{"compound": "orthorhombic Sr4Sb2S", "space_group": "Cmce, #64", "method": "r2SCAN+rVV10", "quadrupole coupling size (S) [MHz]": 6.02, "highest NQR line (S) [MHz]": 3.17}
{"compound": "monoclinic Ta2RuPt", "space_group": "C2/m, #12", "method": "DFT (r2SCAN)", "quadrupole coupling size (Ru) [MHz]": 68.5, "highest NQR line (Ru) [MHz]": 20.4}
{"compound": "triclinic MnCr2VO6", "space_group": "P1, #1", "method": "r2SCAN+U", "quadrupole coupling size (V) [MHz]": 9.00, "highest NQR line (V) [MHz]": 1.93}
{"compound": "tetragonal CaZrPd2", "space_group": "P4/mmm, #123", "method": "DFT (r2SCAN)", "quadrupole coupling size (Zr) [MHz]": 18.6, "highest NQR line (Zr) [MHz]": 5.57, "field gradient Vzz (Pd) [×10²¹ V/m²]": -5.20, "field gradient's asymmetry (Pd)": 0.00, "quadrupole coupling size (Pd) [MHz]": 83.0, "highest NQR line (Pd) [MHz]": 24.9}